RPBE//rev-vdW-DF2 gives the surface reaction SiH₂I_ads → SiHI_ads + H_ads on tetragonal MoSi₂(110) terminated by both Mo and Si atoms (remark: not checked against measurements) an energy of reaction with all species adsorbed separately of 0.29 eV.

RPBE//rev-vdW-DF2 predicts that the reaction Mo((CH3)3CN)* + O* → Mo(CH3C(CH2)(CH3)N)* + OH* on Mo(110) (remark: this method puts whole depositions too far uphill; a bond is so stretched that an adsorbate may be little more than its pieces; a ligand is bound by another atom than usual) has an energy of reaction with all species adsorbed separately of 1.16 eV.